Simulation summary

formula; symmetry; method; result
Bi3InTe6; Cmc21; r2SCAN shifted to the HSE06 gap + SOC; "na(589 nm) 3.47; refractive index at 589 nm for light polarized along b 3.52; real part of the refractive index for E ∥ c at 589 nm 3.83"
Gd2GeB2O8; Pbcn; r2SCAN shifted to the HSE06 gap; "na(589 nm) 1.87; refractive index at 589 nm for light polarized along b 1.84; real part of the refractive index for E ∥ c at 589 nm 1.83"
NiV2Te2O10; No. 2; r2SCAN+U shifted to the HSE06 gap; "refractive index at 589 nm at 41° to the c axis 2.37; refractive index at 589 nm in a direction 48° from the a axis 2.50; refractive index n at 38° from [010] (λ = 589 nm) 2.68"
Sm2ThS5; Pnma; r2SCAN shifted to the HSE06 gap; "na(589 nm) 2.86; refractive index at 589 nm for light polarized along b 2.88; real part of the refractive index for E ∥ c at 589 nm 2.83"
CuCrS2; P3m1; r2SCAN shifted to the HSE06 gap; "ordinary refractive index at 589 nm 4.97; real part of the refractive index for E ∥ c at 589 nm 4.47"
C16H9NO6; No. 7; r2SCAN+rVV10 shifted to the HSE06 gap; "refractive index at 589 nm for light polarized along b 1.88; refractive index (589 nm, nearly ⊥ bc plane) 1.99; refractive index at 589 nm at 4° to the c axis 2.18"
BiAl2S4; No. 126; r2SCAN shifted to the HSE06 gap + SOC; "ordinary refractive index at 589 nm 2.81; real part of the refractive index for E ∥ c at 589 nm 2.78"
KSe2Br4; P1; r2SCAN+rVV10 shifted to the HSE06 gap; "refractive index at 589 nm in a direction 46° from the a axis 2.39; refractive index at 589 nm in a direction 44° from the a axis 2.48; refractive index n at 32° from [010] (λ = 589 nm) 2.65"
RbTl2I3; I4/mmm; r2SCAN shifted to the HSE06 gap + SOC; "ordinary refractive index at 589 nm 2.40; real part of the refractive index for E ∥ c at 589 nm 2.34"
Cs2RbNpCl6; No. 14; r2SCAN+rVV10 shifted to the HSE06 gap; "refractive index at 589 nm in a direction 13° from the a axis 1.61; refractive index at 589 nm at 47° to the c axis 1.62; refractive index at 589 nm for light polarized along b 1.63"
C16H16N2OS; P-1; r2SCAN+rVV10 shifted to the HSE06 gap; "refractive index n at 40° from [010] (λ = 589 nm) 1.60; refractive index at 589 nm at 42° to the c axis 2.01; refractive index at 589 nm in a direction 38° from the a axis 2.10"
FeInNpO6; No. 102; r2SCAN+U shifted to the HSE06 gap; "ordinary refractive index at 589 nm 2.36; real part of the refractive index for E ∥ c at 589 nm 2.48"
RbNa3Ag2Sb2; Pm; r2SCAN+rVV10 shifted to the HSE06 gap; "refractive index at 589 nm for light polarized along b 3.67; refractive index at 589 nm in a direction 34° from the a axis 3.30; refractive index at 589 nm at 45° to the c axis 4.98"
Fr2AuOH; No. 11; r2SCAN+rVV10 shifted to the HSE06 gap; "refractive index at 589 nm at 47° to the c axis 2.16; refractive index at 589 nm in a direction 28° from the a axis 2.22; refractive index at 589 nm for light polarized along b 2.22"
K2CoO3; No. 63; r2SCAN+U shifted to the HSE06 gap; "na(589 nm) 2.08; refractive index at 589 nm for light polarized along b 2.10; real part of the refractive index for E ∥ c at 589 nm 2.47"
C6H16MgO8; No. 14; r2SCAN+rVV10 shifted to the HSE06 gap; "refractive index at 589 nm in a direction 4° from the a axis 1.53; refractive index at 589 nm for light polarized along b 1.53; refractive index approximately perpendicular to (001) at a wavelength of 589 nm 1.56"